Simulation summary

- chalcopyrite LiInS2 in I-42d: DFT-PBE orientationally averaged effective hole mass (harmonic average) 0.605 mₑ, Hill shear modulus 16.91 GPa, isotropic Young's modulus in the Voigt–Reuss–Hill (VRH) scheme 44.02 GPa, C11 47.81 GPa, C12 27.95 GPa
- TaNbO₅ (tantalum niobium oxide) in #8: DFT-PBE mean atomic volume 14.2 Å^3/atom
- SnCdS₂ (tin cadmium sulfide) in #123: DFT-r2SCAN electronic density of states near the Fermi level (within about 0.2 eV) 0.157 states/eV per atom
- TiWN₂ (titanium tungsten nitride) in #187, -1% biaxial strain in the (0001) plane: PBEsol+SOC Fermi-surface average of v_F 2.324 10⁵ m/s
- intermetallic TiMo₂ in #69, +1% biaxial strain in the (010) plane: DFT-PBEsol maximum first-shell bond length around titanium 2.734 Å, out-of-plane strain normal to (010) -1.016 %
- WV₂ReS₈ (tungsten vanadium rhenium sulfide) in #187, on the lattice of WMo2ReS8: optB86b-vdW electronic density of states near the Fermi level (within about 0.4 eV) 0.602 states/eV per atom
- ordered Hf₀.₂Ti₀.₈N in #166, -1.5% uniaxial strain along [11-20]: r²SCAN+D3(BJ) electronic density of states near the Fermi level (within about 0.2 eV) 0.405 states/eV per atom
- Cu₂SeI₂ in #47: rev-vdW-DF2 enthalpy of formation -0.17 eV/atom
- NaLiGa₂Te₄ (sodium lithium gallium telluride) in #113: DFT-PBEsol (remark: doubtful) mean atomic volume 31.1 Å^3/atom
- Ba₂VNbO₆ (barium vanadium niobium oxide) in #123, -0.75% uniaxial strain along [001]: MS2 electronic density of states near the Fermi level (within about 0.2 eV) 0.235 states/eV per atom, spin polarization P close to the Fermi level 83.72 %
- MgCr4O8 in F-43m: MACE-MPA-0 (machine-learned potential) (remark: without LO-TO splitting) ω_max(Γ) 548 cm^-1
- rocksalt LaSb, +1.5% biaxial strain in the (001) plane, other dimensions held: DFT-PBE E_strain 6.403 meV per atom, mean in-plane stress (negative in compression) 1.919 GPa
- anatase TiO₂, started as anatase: DFT-PBEsol length of lattice vector a 3.773 Å, c-axis lattice parameter 9.564 Å, crystallographic density D_x 3.896 g/cm3, mean nearest-neighbour (NN) spacing 1.930 Å, minimum Ti–neighbor distance d_min 1.930 Å; vs experiment: a = 3.78, c = 9.49 Å (anatase), density = 3.84 g/cm³ (anatase)
- Ga₂AlAs₃ (gallium aluminum arsenide) in #9: DFT-PBE calculated bandgap 1.02 eV
- SiGeN₂O in #9, -2% uniaxial strain along [100]: HSE06@PBE calculated lowest direct band-gap energy E_dir 5.363 eV
- TaNbVN₃ (tantalum niobium vanadium nitride) in #174: PET-MAD-S 1.6 (machine-learned potential) enthalpy of formation -1.21 eV/atom